Calculated properties

Q: What does HSE06 ΔSCF on r2SCAN geometries give for an Al–H defect pair (Al_Zr–H_i) in m-zirconia (charge 0, atom: Al with 6 O at 1.87 to 2.13 Å, part of the defect) (remark: such values missed their lab check, which had only other elements)?
A: The core-level Al 2p binding-energy shift (relative to Al on Zr's site at charge -1) is 0.16 eV.

Q: What does PBEsol ΔSCF on r2SCAN geometries give for Hg on the Al site (HgAl) in AlN (aluminum nitride) (charge -1, atom: Al with 4 N at 1.83 to 1.91 Å, 3.1 Å from the defect) (remark: such values missed their lab check, which had only other elements)?
A: The core-level Al 2p binding-energy shift (relative to the perfect crystal) is -0.64 eV.

Task: estimate the PBEsol ΔSCF on r2SCAN geometries result for N on O's site next to N on O's site in alpha-Al2O3 (R-3c) (charge 0, atom: Al with 4 O at 1.80 to 2.19 Å and 2 N at 1.82 to 1.95 Å, 1.8 Å from the defect) (remark: such values missed their lab check, which had only other elements).
Answer: core-level Al 2p binding-energy shift (relative to the perfect crystal) -0.81 eV

Q: What does HSE06 ΔSCF give for an Al atom (bonded to 4 O at 1.73 to 1.84 Å; 3.1 Å from the defect's centre; 2.9 Å into the amorphous Al2O3 from the interface) at interstitial H (charge -1; 2.2 Å into the amorphous Al2O3 from the interface) in a stack of a-Al2O3 on a-SiO2 (remark: atoms' shifts narrowly missed their lab check; one small model of the interface; includes a wider rearrangement of the stack; the frozen core made Al's shifts 12% off in test molecules)?
A: The core-level Al 2p binding-energy shift (relative to the same atom without the defect) is 0.22 eV.

Task: estimate the r2SCAN ΔSCF result for the As vacancy (VAs) in AlAs (aluminum arsenide) (charge +3, atom: Al with 3 As at 2.39 Å, 3.1 Å from the defect) (remark: such values missed their lab check, which had only other elements).
Answer: core-level Al 2p binding-energy shift (relative to the perfect crystal) 1.43 eV, initial-state part of the Al 2p shift (relative to the perfect crystal) 1.46 eV and final-state (screening) part of the Al 2p shift (relative to the perfect crystal) -0.03 eV

Q: What does HSE06 ΔSCF give for an Al atom (bonded to 3 O at 1.81 to 1.85 Å and 1 C at 2.02 Å; 1.3 Å into the amorphous Al2O3 from the interface at the C face (000-1) of 4H-SiC) in a stack of Al2O3 on 4H-SiC(0001) (remark: atoms' shifts narrowly missed their lab check; one small model of the interface; the frozen core made Al's shifts 12% off in test molecules)?
A: The core-level Al 2p binding-energy shift (relative to the mean line inside the amorphous Al2O3) is -0.23 eV.

Q: What does PBEsol ΔSCF on HSE06 geometries give for an Al atom (bonded to 2 O at 1.79 to 1.94 Å and 2 N at 1.87 to 1.89 Å; 2.0 Å from the defect's centre; 0.8 Å into the Al0.25Ga0.75N from the interface at the Ga face (0001) of Al0.25Ga0.75N) at an N vacancy (charge +3; 1.5 Å into the Al0.25Ga0.75N from the interface at the Ga face (0001) of Al0.25Ga0.75N) in a stack of Al2O3-covered Al0.25Ga0.75N(0001) (remark: atoms' shifts narrowly missed their lab check; one small model of the interface; the glass has partly ordered; includes a wider rearrangement of the stack; atoms move off their sites; the frozen core made Al's shifts 12% off in test molecules; not converged with the cell's size)?
A: The core-level Al 2p binding-energy shift (relative to the same atom without the defect) is 1.35 eV and the initial-state part of the Al 2p shift (relative to the same atom without the defect) is 1.30 eV.

Q: What does PBEsol ΔSCF on HSE06 geometries give for an Al atom (bonded to 5 O at 1.81 to 1.98 Å; 5.6 Å into the amorphous Al2O3 from the interface) in a stack of a-HfO2 on a-Al2O3 (remark: atoms' shifts narrowly missed their lab check; one small model of the interface; the frozen core made Al's shifts 12% off in test molecules)?
A: The core-level Al 2p binding-energy shift (relative to the mean line inside the amorphous Al2O3) is -0.14 eV, the initial-state part of the Al 2p shift (relative to the mean line inside the amorphous Al2O3) is -0.08 eV and the final-state (screening) part of the Al 2p shift (relative to the mean line inside the amorphous Al2O3) is -0.06 eV.

Q: What does r2SCAN ΔSCF give for an Al atom (bonded to 4 O at 1.79 to 1.82 Å; 2.7 Å into the amorphous Al2O3 from the electrode's outer plane) in a stack of amorphous Al2O3 between TiN(001) electrodes (remark: atoms' shifts narrowly missed their lab check; one small model of the interface; the stack has a lower, rebuilt form; the shift's zero is unsure by a few tenths of an eV; the frozen core made Al's shifts 12% off in test molecules)?
A: The core-level Al 2p binding-energy shift (relative to the mean line 3 to 5.5 Å from the metal in the amorphous Al2O3) is -0.04 eV.

Q: What does r2SCAN ΔSCF give for an Al atom (bonded to 3 O at 1.87 to 1.97 Å and 3 W at 2.62 to 3.05 Å; 2.2 Å into the amorphous Al2O3 from the electrode's outer plane) in a stack of metal-insulator-metal structure with W(110) electrodes and an amorphous Al2O3 dielectric (remark: atoms' shifts narrowly missed their lab check; one small model of the interface; the stack has a lower, rebuilt form; the shift's zero is unsure by a few tenths of an eV; the frozen core made Al's shifts 12% off in test molecules)?
A: The core-level Al 2p binding-energy shift (relative to the mean line 3 to 5.5 Å from the metal in the amorphous Al2O3) is -1.33 eV.

Q: What does r2SCAN ΔSCF on HSE06 geometries give for an Al atom (bonded to 5 O at 1.82 to 1.92 Å; 4.6 Å into the amorphous Al2O3 from the interface) in a stack of amorphous Al2O3 on amorphous Si3N4 (remark: atoms' shifts narrowly missed their lab check; one small model of the interface; the frozen core made Al's shifts 12% off in test molecules)?
A: The core-level Al 2p binding-energy shift (relative to the mean line inside the amorphous Al2O3) is 0.32 eV.

Task: estimate the r2SCAN ΔSCF on HSE06 geometries result for an Al atom (bonded to 3 N at 1.88 to 1.89 Å; 1.9 Å from the defect's centre; 1.0 Å into the Al0.25Ga0.75N from the interface at the N face (000-1) of GaN) at an N vacancy (charge 0; spin moment 1 μB; 0.9 Å into the GaN from the interface at the N face (000-1) of GaN) in a stack of pseudomorphic Al0.25Ga0.75N layer on a GaN(0001) substrate (remark: atoms' shifts narrowly missed their lab check; one small model of the interface; the alloy is an ordered stand-in; the mean of any spin-split line; includes a move of the unpaired electrons, which photoemission may not show; the frozen core made Al's shifts 12% off in test molecules).
Answer: core-level Al 2p binding-energy shift (relative to the same atom without the defect) 0.01 eV

Task: estimate the HSE06 ΔSCF result for an Al atom (bonded to 4 O at 1.79 to 1.84 Å; 2.2 Å from the defect's centre; 4.6 Å into the amorphous Al2O3 from the interface) at an O vacancy (charge +2; 4.5 Å into the amorphous Al2O3 from the interface) in a stack of Al2O3-covered, cation-terminated In0.5Ga0.5As(001) (remark: atoms' shifts narrowly missed their lab check; one small model of the interface; the alloy is an ordered stand-in; the frozen core made Al's shifts 12% off in test molecules).
Answer: core-level Al 2p binding-energy shift (relative to the mean line inside the amorphous Al2O3 without the defect) 1.50 eV

Q: What does r2SCAN ΔSCF give for an Al atom (bonded to 1 O at 1.85 Å and 7 Ti at 2.85 to 3.22 Å; in the electrode's outer plane) in a stack of amorphous HfO2 layer between (001)-oriented Ti3AlC electrodes (remark: atoms' shifts narrowly missed their lab check; one small model of the interface; the stack's own moments are left out; the frozen core made Al's shifts 12% off in test molecules)?
A: The core-level Al 2p binding-energy shift (relative to the mean line inside the electrode) is 0.73 eV.

Q: What does HSE06 ΔSCF give for an Al atom (bonded to 6 O at 1.77 to 2.09 Å; 5.2 Å into the amorphous Al2O3 from the interface) in a stack of a-Al2O3 on a-InGaZn4O7 (remark: atoms' shifts narrowly missed their lab check; one small model of the interface; the frozen core made Al's shifts 12% off in test molecules)?
A: The core-level Al 2p binding-energy shift (relative to the mean line inside the amorphous Al2O3) is -0.18 eV.

Q: What does r2SCAN ΔSCF on HSE06 geometries give for an Al atom (bonded to 4 O at 1.74 to 1.81 Å; 3.0 Å from the defect's centre; 1.3 Å into the amorphous Al2O3 from the interface) at an O vacancy (charge +2; 2.0 Å into the amorphous Al2O3 from the interface) in a stack of amorphous Al2O3 on amorphous InGaZnO4 (remark: atoms' shifts narrowly missed their lab check; one small model of the interface; includes a wider rearrangement of the stack; the frozen core made Al's shifts 12% off in test molecules; not converged with the cell's size)?
A: The core-level Al 2p binding-energy shift (relative to the mean line inside the amorphous Al2O3 without the defect) is 0.54 eV.

Task: estimate the r2SCAN ΔSCF on HSE06 geometries result for an Al atom (bonded to 4 O at 1.75 to 1.79 Å; 7.2 Å into the amorphous Al2O3 from the interface) in a stack of Al2O3 on Si(001) (remark: atoms' shifts narrowly missed their lab check; one small model of the interface; the frozen core made Al's shifts 12% off in test molecules).
Answer: core-level Al 2p binding-energy shift (relative to the mean line inside the amorphous Al2O3) -0.12 eV

Q: What does PBEsol ΔSCF on r2SCAN geometries give for an Al–H defect pair (Al_Si–H_i) in sinoite (disilicon dinitride oxide) (charge 0, atom: Al with 1 O at 1.70 Å and 3 N at 1.80 to 1.96 Å, part of the defect) (remark: such values missed their lab check, which had only other elements)?
A: The core-level Al 2p binding-energy shift (relative to Al on Si's site at charge -1) is 1.19 eV.

Q: What does r2SCAN ΔSCF on HSE06 geometries give for an Al atom (bonded to 5 O at 1.85 to 1.92 Å; 0.8 Å into the amorphous Al2O3 from the interface) in a stack of a-Al2O3-coated ZnO(11-20) (remark: atoms' shifts narrowly missed their lab check; one small model of the interface; the frozen core made Al's shifts 12% off in test molecules)?
A: The core-level Al 2p binding-energy shift (relative to the mean line inside the amorphous Al2O3) is 0.13 eV.

Task: estimate the PBEsol ΔSCF on HSE06 geometries result for an Al atom (bonded to 5 O at 1.82 to 1.97 Å; 4.7 Å into the amorphous Al2O3 from the interface) in a stack of a-Al2O3 on a-InGa3Zn2O8 (remark: atoms' shifts narrowly missed their lab check; one small model of the interface; the frozen core made Al's shifts 12% off in test molecules).
Answer: core-level Al 2p binding-energy shift (relative to the mean line inside the amorphous Al2O3) -0.21 eV, initial-state part of the Al 2p shift (relative to the mean line inside the amorphous Al2O3) -0.23 eV and final-state (screening) part of the Al 2p shift (relative to the mean line inside the amorphous Al2O3) 0.02 eV

Task: estimate the r2SCAN ΔSCF result for an Al–H defect pair (Al_Hf–H_i) in HfZrO4 (HZO) (Pc) (polar orthorhombic phase, Hf and Zr in alternate (001) planes, charge -2, atom: Al with 6 O at 1.89 to 2.11 Å, part of the defect) (remark: such values missed their lab check, which had only other elements).
Answer: core-level Al 2p binding-energy shift (relative to Al on Hf's site at charge -1) -0.16 eV, initial-state part of the Al 2p shift (relative to Al on Hf's site at charge -1) -0.16 eV and final-state (screening) part of the Al 2p shift (relative to Al on Hf's site at charge -1) 0.00 eV

Task: estimate the PBEsol ΔSCF on HSE06 geometries result for an Al atom (bonded to 5 O at 1.77 to 1.96 Å; 5.3 Å into the amorphous Al2O3 from the interface) in a stack of a-Al2O3 on a-In3GaZn2O8 (remark: atoms' shifts narrowly missed their lab check; one small model of the interface; the frozen core made Al's shifts 12% off in test molecules).
Answer: core-level Al 2p binding-energy shift (relative to the mean line inside the amorphous Al2O3) -0.35 eV, initial-state part of the Al 2p shift (relative to the mean line inside the amorphous Al2O3) -0.35 eV and final-state (screening) part of the Al 2p shift (relative to the mean line inside the amorphous Al2O3) 0.00 eV

Q: What does PBEsol ΔSCF on HSE06 geometries give for an Al atom (bonded to 5 O at 1.82 to 1.93 Å; 6.4 Å into the amorphous Al2O3 from the interface) in a stack of Al2O3 on the Ga-terminated GaAs(001) surface (remark: atoms' shifts narrowly missed their lab check; one small model of the interface; the frozen core made Al's shifts 12% off in test molecules)?
A: The core-level Al 2p binding-energy shift (relative to the mean line inside the amorphous Al2O3) is 0.84 eV, the initial-state part of the Al 2p shift (relative to the mean line inside the amorphous Al2O3) is 0.84 eV and the final-state (screening) part of the Al 2p shift (relative to the mean line inside the amorphous Al2O3) is 0.00 eV.